## Pb₂AsNbO₆ (Pmm2, No. 25)
SevenNet-l3i5 (machine-learned potential) results
V/N: 16.2 Å³/atom

## ordered KTa₀.₅Nb₀.₅O₃ (P4/mmm, No. 123), at 10 GPa
SevenNet-0 (machine-learned potential) results
V/N: 12.6 Å³/atom